r²SCAN gives interstitial K in YAG (Y3Al5O12) (space group Ia-3d) (remark: this charge state isn't settled) a closest potassium–oxygen distance, charge state 0 of 2.17 Å.